DFT results

- amorphous InGaZnO4 of low density (5.53 g/cm³), O atom (bonded to 2 In and 1 Ga at 1.84 to 2.13 Å), defect-free, quenched sample 4: LAK on r2SCAN geometries (remark: such values missed their lab check; a learned potential made the glass) electric quadrupole coupling constant C_Q of the O-17 nucleus 4.26 MHz